Calculated properties

Pb3Sn2SeTe4 [No. 139], (100) facet, 6.7 Å thick film by DFT (PBEsol) => surface energy 0.49 J/m²
orthorhombic SiS2 [No. 72], carbon atom occupying a sulfur lattice site, 1 out of 24 by r2SCAN+D3(BJ) => lattice constant a 5.457 Å, lattice constant b 9.569 Å, lattice constant c 5.527 Å, mean distance from the doped site to its 2 nearest neighbours 1.828 Å, change in volume per atom -0.884 %
RuPt7Al8 [No. 221] by DFT (r2SCAN) => formation energy -0.99 eV per atom
La2ZnTiO6 [No. 14], (010) facet, 5.6 Å thick film by BEEF-vdW (remark: doubtful: it includes the strain energy of another functional's geometry) => surface energy 0.94 J/m²
NiCuAl3 [No. 160] by hybrid DFT (HSE06) (remark: doubtful: it includes the strain energy of another functional's geometry) => formation energy -0.24 eV per atom
TaRh2Ga [No. 123] by HSE03+SOC => density of states within about 0.2 eV of the Fermi level 0.405 states/eV per atom, mean Fermi velocity 6.920 10⁵ m/s
Sr2AuAl [No. 160] by PET-MAD-S 1.6 (machine-learned potential) => lowest optical phonon at the zone centre (negative if imaginary) 74.42 cm⁻¹
Cs5CuSb2 [No. 166], (11-20) facet, 9.5 Å thick film by DFT-LDA => ionization energy 1.56 eV
CmPd3, film, in (111) orientation,, ~7 Å thick, outermost Cm replaced by Pb by DFT-LDA => work function 4.79 eV
Sn4BiTe5 [No. 87], sulfur atom occupying a tellurium lattice site (next to 1 Bi and 5 Sn), 1 out of 15 by DFT (r2SCAN) (remark: doubtful: the cells may differ in a second way, such as a distortion that only some of them made, so their differences needn't come from the stated change) => density of states within about 0.4 eV of the Fermi level 0.308 states/eV per atom
CaIrCoSi2 [I-4m2], (100) surface, 7.9 Å film by hybrid DFT (HSE06) (remark: doubtful: it includes the strain energy of another functional's geometry) => surface energy 2.01 J/m²
SiSbSe3, neutral selenium vacancy in a sheet, 30-atom simulation cell by DFT (r2SCAN) (remark: doubtful) => ionization energy 5.37 eV